Simulation summary

PBEsol run on HfSi5N8 (space group R-3m, #166) (remark: without LO-TO splitting) finished: maximum zone-center phonon frequency (no LO-TO splitting) = 933 cm-1
PBE run on AuPdGa2 (space group Fm-3m, #225) (remark: without LO-TO splitting) finished: maximum zone-center phonon frequency (no LO-TO splitting) = 136 cm-1
SevenNet-l3i5 (machine-learned potential) run on SrCaHf2O6 (space group P4/mmm, #123) (remark: without LO-TO splitting) finished: maximum zone-center phonon frequency (no LO-TO splitting) = 827 cm-1
MACE-MPA-0 (machine-learned potential) run on PbCdSeTe (space group P3m1) (remark: without LO-TO splitting) finished: maximum zone-center phonon frequency (no LO-TO splitting) = 140 cm-1